First-principles data

GGA-PBEsol predicts that randomly placed Si vacancies in TiSi in Pnma (6.2 per 100 lattice sites, or 12% of the Si sites, begun with parallel moments) (remark: relaxed without spin) has a typical nearest-neighbor distance d(Si–Si) of 2.37 Å, a typical d_NN(Si→Ti) of 2.53 Å and a typical nearest-neighbor distance d(Ti–Ti) of 3.12 Å.
GGA-PBEsol gives Co2Si with an amorphous structure (melt-quenched, ferromagnetic initial moments) (remark: a learned potential made the glass) a typical Si–Si NN distance of 2.65 Å, a representative nearest-Co distance for Si atoms of 2.23 Å and a typical Co–Co NN distance of 2.39 Å.